Calculated properties

r²SCAN gives Eu2MgH6 (space group P-3m1) a computed Eg^dir of 0.71 eV.
r²SCAN predicts that rhombohedral CsGeCl₃ has a computed Eg^dir of 2.38 eV.
r²SCAN gives Mg3ZnO4 (space group I4/mmm) a computed Eg^dir of 4.50 eV.
r²SCAN predicts that perovskite KNiF₃ (space group Pm-3m) has a computed Eg^dir of 3.26 eV. Experimentally, it has a band gap of 6.2 eV (cubic perovskite, approximate value).
r²SCAN predicts that Li1 Mn1 O4 Si1 (space group Imma) has a computed Eg^dir of 0.68 eV.